r2SCAN+rVV10 run on (0001) face of 4H-SiC with each surface silicon capped by a single hydrogen atom, gain peak (mostly the rock of CH3 bonded to N; the 3rd highest in wavenumber of 3 such) in the infrared difference spectrum (after less before, reacting groups only, field normal to the surface, 20 cm-1 line width) of the step Si-H* + Hf(NMe2)4 → Si-Hf(NMe2)3* + HNMe2, cell area 1.0 nm² (remark: the product may have lower forms) finished: vibrational frequency in the harmonic approximation = 1071 cm^-1
r2SCAN+rVV10 run on a-SiO2 (4.1 OH/nm²), band of the Si-O stretch of OH bonded to Hf and Si (one mode per cell) at the reacting site before the step O-H* + O-HfBr3* → (O)2HfBr2* + HBr (earlier: HfBr4 binds at O-H and loses Br as HBr), cell area 1.5 nm² (remark: such values missed their lab check in r2SCAN+rVV10; one small patch, and a learned potential made the glass) finished: vibrational frequency in the harmonic approximation = 844 cm^-1